Task: estimate the LDA result for IrRh in Pmmn, orthorhombic.
Answer: D(E) averaged from about 0.2 eV below to about 0.2 eV above EF 1.088 states/eV per atom

Q: What does WC give for Ge₂C in I-4m2, tetragonal?
A: The D(E) averaged from about 0.2 eV below to about 0.2 eV above EF is 0.050 states/eV per atom.

Task: estimate the r2SCAN result for CaLiSn in I4/mmm, tetragonal.
Answer: D(E) averaged from about 0.2 eV below to about 0.2 eV above EF 0.487 states/eV per atom

Task: estimate the LDA result for Ta₅Rh in Cmmm, orthorhombic.
Answer: D(E) averaged from about 0.2 eV below to about 0.2 eV above EF 0.761 states/eV per atom